Simulation summary

According to r2SCAN meta-GGA, AuAlBi (P4/nmm) has a number of electrons in occupied 6p states per Bi atom of 3.2 and an occupied Bi 6p band center relative to the Fermi level of -3.05 eV.
According to r2SCAN+rVV10, triclinic C30H36Cl4Mn2N6 (P-1) has a number of electrons in occupied 2p states per C atom of 2.7, an occupied C 2p band center relative to the valence band maximum of -5.97 eV, a number of electrons in occupied 3p states per Cl atom of 5.7 and an occupied Cl 3p band center relative to the valence band maximum of -2.62 eV.
At the r2SCAN+U level, trigonal Cs3Cd2PuBr9 (P-3m1) shows a number of electrons in occupied 5p states per Cs atom of 6.0, an occupied Cs 5p band center relative to the Fermi level of -9.90 eV, a number of electrons in occupied 4d states per Cd atom of 10, an occupied Cd 4d band center relative to the Fermi level of -10.03 eV, a number of electrons in occupied 6d states per Pu atom of 1.7 and a number of electrons in occupied 5f states per Pu atom of 5.7.
At the r2SCAN meta-GGA level, hexagonal barium fluoride phosphate (P6_3/m) shows a number of electrons in occupied 5p states per Ba atom of 5.9, an occupied Ba 5p band center relative to the valence band maximum of -10.06 eV, a number of electrons in occupied 3p states per P atom of 1.1, an occupied P 3p band center relative to the valence band maximum of -4.33 eV, a number of electrons in occupied 2p states per O atom of 5.2 and an occupied O 2p band center relative to the valence band maximum of -2.08 eV.
At the r2SCAN+rVV10 level, C6H20N2O9Pt (P-1) shows a number of electrons in occupied 2p states per N atom of 4.2, an occupied N 2p band center relative to the valence band maximum of -6.64 eV, a number of electrons in occupied 1s states per H atom of 0.5, an occupied H 1s band center relative to the valence band maximum of -6.51 eV, a number of electrons in occupied 5d states per Pt atom of 7.8 and an occupied Pt 5d band center relative to the valence band maximum of -3.59 eV.
At the r2SCAN+U level, Cu4O(PO4)2 (P-1) shows a number of electrons in occupied 3d states per Cu atom of 9.2, an occupied Cu 3d band center relative to the valence band maximum of -3.19 eV, a number of electrons in occupied 3p states per P atom of 1.0, an occupied P 3p band center relative to the valence band maximum of -5.56 eV, a number of electrons in occupied 2p states per O atom of 5.1 and an occupied O 2p band center relative to the valence band maximum of -3.32 eV.
According to r2SCAN+rVV10, triclinic C13H17N3O4 (P-1) has a number of electrons in occupied 2p states per C atom of 2.7, an occupied C 2p band center relative to the valence band maximum of -5.60 eV, a number of electrons in occupied 1s states per H atom of 0.7, an occupied H 1s band center relative to the valence band maximum of -5.93 eV, a number of electrons in occupied 2p states per O atom of 4.5 and an occupied O 2p band center relative to the valence band maximum of -3.72 eV.
At the r2SCAN+U level, monoclinic Ti3NbO8 (C2/m) shows a number of electrons in occupied 3d states per Ti atom of 1.9, an occupied Ti 3d band center relative to the valence band maximum of -5.16 eV, a number of electrons in occupied 4d states per Nb atom of 2.5, an occupied Nb 4d band center relative to the valence band maximum of -6.20 eV, a number of electrons in occupied 2p states per O atom of 4.9 and an occupied O 2p band center relative to the valence band maximum of -4.88 eV.
According to r2SCAN meta-GGA, tetragonal TiNi9In2 (P4/mmm) has a number of electrons in occupied 3d states per Ti atom of 2.9, an occupied Ti 3d band center relative to the Fermi level of -2.63 eV, a number of electrons in occupied 3d states per Ni atom of 8.9, an occupied Ni 3d band center relative to the Fermi level of -1.84 eV, a number of electrons in occupied 5s states per In atom of 1.3 and an occupied In 5s band center relative to the Fermi level of -6.65 eV.
At the r2SCAN meta-GGA level, orthorhombic HoRuSi (Pnma) shows a number of electrons in occupied 5d states per Ho atom of 2.2, an occupied Ho 5d band center relative to the Fermi level of -2.47 eV, a number of electrons in occupied 4d states per Ru atom of 7.5, an occupied Ru 4d band center relative to the Fermi level of -2.28 eV, a number of electrons in occupied 3p states per Si atom of 2.8 and an occupied Si 3p band center relative to the Fermi level of -3.23 eV.
At the r2SCAN+rVV10 level, C26H26F6N8O6Si (P-1) shows a number of electrons in occupied 2p states per N atom of 3.1, an occupied N 2p band center relative to the valence band maximum of -6.47 eV, a number of electrons in occupied 1s states per H atom of 0.6, an occupied H 1s band center relative to the valence band maximum of -6.57 eV, a number of electrons in occupied 2p states per F atom of 5.7 and an occupied F 2p band center relative to the valence band maximum of -4.80 eV.
According to r2SCAN meta-GGA, trigonal TlAgCeF6 (P-31c) has a number of electrons in occupied 6s states per Tl atom of 1.9, an occupied Tl 6s band center relative to the valence band maximum of -2.27 eV, a number of electrons in occupied 6p states per Tl atom of 0.3, an occupied Tl 6p band center relative to the valence band maximum of -3.81 eV, a number of electrons in occupied 4d states per Ag atom of 9.9 and an occupied Ag 4d band center relative to the valence band maximum of -0.63 eV.